[r²SCAN+SOC] BaZn2Al5 (Immm), (010)-oriented surface, 11.0-Å-thick slab: E_surf = 0.88 J m-2
[HSE] monoclinic barium iridium trioxide (C2/m), Cl-on-O substitution (Cl_O) (site 1 of 6), substituted fraction x = 1/18: total spin moment per cell = 3 μB, maximum spin magnetic moment on a single atom = 0.663 μB
[PET-OMat-S (machine-learned potential)] Hf2Zr7TiZn10 (I4mm): arithmetic mean of the Voigt and Reuss shear moduli = 39.75 GPa, polycrystalline Young's modulus (Hill) = 106.1 GPa, Γ-point frequency of the computational cell's topmost phonon branch = 246.2 cm-1, mixing energy relative to HfZr4Zn5 and HfTi4Zn5 in the P4/mmm structure = 4.129 meV/atom, ν_VRH = 0.335, longitudinal wave velocity of the polycrystalline aggregate = 4.545 km/s
[MACE-MPA-0 (machine-learned potential)] Pd3PtO2Cl4 (C2/m): atomic volume = 22.1 Å^3/atom
[r²SCAN-L] Pd5CuAs (P4/mmm), neutral Pd-on-Cu antisite (Pd_Cu), relative to the pure elements, supercell of 28 atoms (remark: doubtful: it includes the strain energy of another functional's geometry): energy of formation = 0.23 eV
[GGA-PBEsol] TlFeS2 (C2/m), (100) surface, 10.1 Å film (remark: not the ground state; doubtful): electronic density of states near the Fermi level (within about 0.2 eV) = 0.710 states/eV per atom
[r²SCAN] MgY2HfO6 (P21/c), (010)-oriented surface, 11.3-Å-thick slab: calculated smallest direct gap = 3.839 eV
[rMS-RPBEl] Mg4IrPtSi2 (P-6m2), (11-20)-oriented surface, 6.3-Å-thick slab: electronic density of states near the Fermi level (within about 0.2 eV) = 0.440 states/eV per atom
[GGA-PBEsol] Ba4AsSe2 (Cmcm): electronic density of states near the Fermi level (within about 0.4 eV) = 0.571 states/eV per atom
[PET-OMat-S (machine-learned potential)] AgAlSeS (I212121): atomic volume = 23.4 Å^3/atom
[HSE] CdGa4Bi4S (Cm), Hg substituting for Ga (site 4 of 4), 1 in 12: calculated HOMO-LUMO gap = 0.000 eV
[GGA-PBEsol] Pd3Au2In2Sn (R3m): ΔE_f = -0.29 eV atom⁻¹